Simulation summary

[HISS] substitutional C on an O site with added H near the amorphous Al2O3/amorphous InGaZnO4 interface, distance from interface 1 into the amorphous InGaZnO4: 1.2 Å (remark: one site in one model; a metastable level in HSE06; includes a wider rearrangement of the stack; the same calculation in HSE06 missed its lab check): E_t − E_v (+4/+3), a-InGaZnO4 = 2.39 eV
[HISS] O-site C near the a-SiO2/a-InGaZnO4 interface, distance from interface 1 into the amorphous InGaZnO4: 5.4 Å (remark: one site in one model; one charge is only metastable; the glass itself may hold the carrier; includes a wider rearrangement of the stack; an unsure charge correction; its depth differs with its charge; the same calculation in HSE06 missed its lab check): E_t − E_v (+4/+3), a-InGaZnO4 = 4.34 eV
[HSE06] an O vacancy with added H near the interface of amorphous HfO2 on amorphous InGaZnO4, 6.3 Å into the amorphous InGaZnO4 from interface 1 (remark: one site in one model; a metastable level; the glass itself may hold the carrier; the passivant doesn't stay bonded at the defect; includes a wider rearrangement of the stack; its depth differs with its charge; this method missed its lab check): E_t − E_v (+2/+1), a-InGaZnO4 = 1.66 eV